Compound  Symmetry  Case  Theory  Remark  Result
Bi₃Zn₄Ba₂P  C222  -  DFT (PBEsol)  -  volume 25 Å³ per atom
RuW₂NbN₄  P3m1  -  DFT (PBEsol)  -  volume 10 Å³ per atom
Pb₂Si₂CGe₃  Cm  -  DFT-LDA  -  volume 21 Å³ per atom
Sr2CrNbO6  C2/m  at 4 GPa  hybrid DFT (HSE06)  not the ground state  volume 12 Å³ per atom
Ga₄InSb₃Te₃  Pmm2  -  LAK  doubtful: it includes the strain energy of another functional's geometry  formation energy -0.3 eV per atom
MgRhCuGa  Pmmm  -  MACE-MPA-0 (machine-learned potential)  -  bulk modulus 119 GPa
Zn₄Mg₃S₅Se₂  R3m  -  DFT (PBEsol)  -  electron effective mass 0.18 electron masses
Pd2AgAu  P2/m  -  hybrid DFT (HSE06)  -  volume 16 Å³ per atom